Calculated properties

At the GGA-PBE level, TiMoGe2 in P-6m2, no. 187 shows a stiffness matrix element C13 of 127.0 GPa, a stiffness matrix element C33 of 263.0 GPa, a stiffness matrix element C44 of 110.4 GPa, a Poisson's ratio (Voigt–Reuss–Hill average) of 0.287, a polycrystalline P-wave velocity of 5.673 km/s and a speed of sound (shear waves, polycrystal) of 3.100 km/s. At the GGA-PBEsol level, YLuSc2O6 in R3, no. 146 shows a stiffness matrix element C13 of 66.05 GPa, a stiffness matrix element C33 of 181.7 GPa, a stiffness matrix element C44 of 61.36 GPa, a Poisson's ratio (Voigt–Reuss–Hill average) of 0.264, a polycrystalline P-wave velocity of 6.482 km/s and a speed of sound (shear waves, polycrystal) of 3.671 km/s. At the GGA-PBEsol level, Zn4SSeTe2 in P3m1, no. 156 shows a stiffness matrix element C13 of 34.49 GPa, a stiffness matrix element C33 of 115.8 GPa, a stiffness matrix element C44 of 21.50 GPa, a Poisson's ratio (Voigt–Reuss–Hill average) of 0.306, a polycrystalline P-wave velocity of 4.167 km/s and a speed of sound (shear waves, polycrystal) of 2.201 km/s. According to GGA-PBEsol, TaNbN in P3m1, no. 156 has a stiffness matrix element C13 of 202.0 GPa, a stiffness matrix element C33 of 445.4 GPa, a stiffness matrix element C44 of 116.7 GPa, a Poisson's ratio (Voigt–Reuss–Hill average) of 0.294, a polycrystalline P-wave velocity of 6.072 km/s and a speed of sound (shear waves, polycrystal) of 3.279 km/s. According to GGA-PBEsol, CoCuSn2 in P-3m1, no. 164 has a stiffness matrix element C13 of 82.72 GPa, a stiffness matrix element C33 of 190.5 GPa, a stiffness matrix element C44 of 70.66 GPa, a Poisson's ratio (Voigt–Reuss–Hill average) of 0.320, a polycrystalline P-wave velocity of 4.548 km/s and a speed of sound (shear waves, polycrystal) of 2.341 km/s. At the GGA-PBEsol level, HgZnS2 in P3m1, no. 156 shows a stiffness matrix element C13 of 47.91 GPa, a stiffness matrix element C33 of 128.0 GPa and a stiffness matrix element C44 of 19.83 GPa. According to GGA-PBEsol, WGeSi in I4mm, no. 107 has a stiffness matrix element C13 of 105.9 GPa, a stiffness matrix element C33 of 464.8 GPa and a stiffness matrix element C44 of 180.1 GPa. According to GGA-PBE, RuCoSi2 in P4/mmm has a stiffness matrix element C13 of 151.3 GPa, a stiffness matrix element C33 of 408.4 GPa and a stiffness matrix element C44 of 66.37 GPa.